DFT results

| Formula | System | Functional | Isotope shift of the harmonic wavenumber (¹³C in place of ¹²C at the defect's C) [cm-1] |
|---|---|---|---|
| diamond cubic Si | complex formed by a lattice vacancy and a C substitutional, charge +1, C3v symmetry, local vibrational mode: the only one, 2-fold degenerate | r2SCAN | -22.5 |